Simulation summary

Q: What does PBEsol on r2SCAN+rVV10 geometries give for a freestanding Hf0.5Zr0.5O2 membrane with (-111) faces and 6 cation layers, derived from the monoclinic P21/c polymorph (Hf and Zr in alternate planes, bare, doped with 2 N for O and 1 O vacancy per 44 Å² cell, dopants in the outermost cation layer) (remark: not checked against measurements)?
A: The nitrogen incorporation energy with uptake of NH3 and release of H2O is 2.470 eV per N and the change in E_vac(dopant side) − E_vac(far side) due to doping is -0.84 eV.

Task: estimate the one-shot HSE06 on r2SCAN+rVV10 orbitals and geometries result for a free-standing (100) film of 6 cation layers cut from polar orthorhombic (Pca21) HfO2 (polar axis c, 1×2 cell, bare, doped with 2 N for O and 1 O vacancy per 51 Å² cell, dopants in the second cation layer) (remark: not checked against measurements).
Answer: nitrogen incorporation energy with uptake of NH3 and release of H2O 2.834 eV per N

Task: estimate the one-shot HSE06 on r2SCAN+rVV10 orbitals and geometries result for a freestanding ZrO2 membrane with (-111) faces and 6 cation layers, derived from the monoclinic P21/c polymorph (bare, doped with 2 N for O and 1 O vacancy per 44 Å² cell, dopants in the outermost cation layer) (remark: not checked against measurements).
Answer: nitrogen incorporation energy with uptake of NH3 and release of H2O 2.470 eV per N